{"formula": "m-ZrO₂(1̄11) (clean)", "case": "reaction ZnEt* → Zn* + Et* (further dissociation; following ZnEt2 → ZnEt* + Et*; the grafted Zn is bonded to one O of the surface), surface supercell of 1.33 nm²", "xc": "RPBE//r2SCAN+rVV10", "remark": "not checked against measurements", "reaction energy, E(products) − E(reactants) [eV]": 2.59}
{"formula": "near-interfacial V_O defect containing 2 added H atoms, m-HfO₂(001) on a-SiO₂", "case": "within non-crystalline SiO₂, 2.0 Å from interface no. 1", "xc": "TASK", "remark": "one site in one model; the passivant doesn't stay bonded at the defect; the same calculation in HSE06 missed its lab check", "ε(+4/+2) − E_VBM (monoclinic HfO₂) [eV]": 1.77}
{"formula": "monoclinic hafnium oxide", "case": "complex of a Ta substitutional on Hf and a N substitutional on O, 4-coordinate O site, mean O–Hf bond length 2.20 Å, spin-only moments 1 μB (charge -1) and 2 μB (charge -2)", "xc": "HISS", "remark": "the pair isn't bound at some charges; such barriers missed their lab check, and real ones can be far lower", "classical electron-capture energy barrier from the crossing of the configuration-coordinate curves, initial charge -1 [eV]": 0.06, "Marcus activation energy for electron capture by the defect in charge state -1 [eV]": 0.07}
{"formula": "amorphous indium-zinc oxide (1:5 In:Zn)", "case": "O atom (bonded to 1 In and 3 Zn at 1.91 to 2.18 Å), pristine structure from quench run 4", "xc": "HSE06 on r2SCAN geometries", "remark": "such values missed their lab check; a learned potential made the glass", "¹⁷O QCC (C_Q) [MHz]": 2.16}
{"formula": "reaction Al(N(CH3)2)3* → Al(N(CH3)2)2* + N(CH3)2* on Al-terminated θ-CuAl2(001) precovered with 21.9 Cu per nm²", "case": "A = 1.83 nm²", "xc": "optB88-vdW//rev-vdW-DF2", "remark": "the same calculation in rev-vdW-DF2 missed its lab check on clean surfaces' barriers; the surface itself rearranges; the layer has a lower arrangement that the search missed; the layer rearranges into a lower form than its reference; the layer is metastable", "ETS − EIS, with the adsorbed reactant as initial state [eV]": 0.77}
{"formula": "gaseous MnEt(CO)4", "case": "name: tetracarbonyl(ethyl)manganese", "xc": "ωB97M-V//ωB97X-D3(BJ)", "remark": "not checked against measurements; the double hybrid and the other functionals disagree", "ionisation energy (vertical) [eV]": 7.96}
{"formula": "gas-phase ligand exchange between PtF₆ and SiH₂I₂ to form PtF₅I and SiH₂FI", "xc": "ωB97M-V//ωB97X-D3(BJ)", "remark": "not checked against measurements; DFT didn't confirm the whole path; strong spin-orbit coupling is left out", "enthalpy change from the isolated reactants to the transition state of step 2 of 2 on the S = 1 surface at 298 K [kJ/mol]": -229.2}
{"formula": "H-terminated Si(111) with 5.2 H per nm² replaced by Cl", "case": "one impact of a neutral 25 eV Ar atom, normal impact, in-plane distance from the aim point 1.16 Å for Cl (height 2.0 Å) and 1.16 Å for Si (depth 0.1 Å), sample at 0 K, depths referenced to the topmost host atom, negative outward", "xc": "r2SCAN molecular dynamics", "remark": "one trajectory, not a mean", "kinetic energy of the target slab 1.2 fs into the simulation [eV]": 0.00, "kinetic energy of the target slab 7.1 fs into the simulation [eV]": 0.00, "kinetic energy of the target slab 13 fs into the simulation [eV]": 0.01, "kinetic energy of the target slab 19 fs into the simulation [eV]": 0.30, "kinetic energy of the target slab 24.1 fs into the simulation [eV]": 2.19, "kinetic energy of the target slab 26.8 fs into the simulation [eV]": 4.27}
{"formula": "the reaction RuF* → Ru* + F* on Al/Ru-terminated RuAl(110)", "xc": "optB88-vdW//rev-vdW-DF2", "remark": "this method puts whole depositions too far uphill", "reaction energy with each species adsorbed separately [eV]": 0.17}
{"formula": "wurtzite BeO", "sg": "P63mc", "case": "S migration by the interstitial mechanism, path: the lowest for long-range travel, charge -2", "xc": "GGA-PBEsol", "remark": "not checked against measurements", "lowest eigenvalue of the saddle-point elastic dipole tensor relative to the orientation-averaged ground state (positive for lattice expansion) [eV]": -7.6, "intermediate principal value of the saddle-point elastic dipole tensor relative to the orientation-averaged ground state (positive = expansive) [eV]": -3.3, "highest principal value of the activation elastic dipole tensor (saddle point minus orientation-averaged ground state, positive for expansion) [eV]": 22.7}
{"formula": "first transition state in the aqueous cleavage of the Si-N bond of Si(NH2)(OH)2-NH2 (a cluster model of silicon nitride) by HO2⁻ (keeping its O-O bond)", "case": "3 further explicit waters, etchant at 1 mol/L, associative path; at this point: Si-O forms", "xc": "ωB97M-V/SMD//B3LYP-D4", "Wiberg bond index of the Si–N bond to the leaving group": 0.72, "IAO charge on the central Si atom [e]": 1.83, "IAO atomic charge on the departing N atom [e]": -1.02, "Wiberg bond index of the forming Si–O bond": 0.11}
{"formula": "clean β-Mo₂N-structure W₂N(001), tetragonal phase", "case": "ordered monolayer of the phosphonic acid C8H19O3P (R-PO(OH)2 → RPO3H* + ½ H2, R = octyl), grafting density 3.64 molecules/nm², 2 per simulation cell", "xc": "rev-vdW-DF2", "remark": "this kind of calculation missed its lab check", "film thickness from the topmost atom of the uncoated substrate to the topmost atom of the monolayer, ignoring hydrogen [Å]": 10.0}